Simulation summary

Crystal; Symmetry; Functional; Calculated minimum direct band gap [eV]; Calculated electronic band gap E_g with SOC included [eV]; Calculated minimum direct band gap with spin-orbit coupling [eV]
Bi3CoO7; #40; r²SCAN+U; 0.67; 0.67; 0.67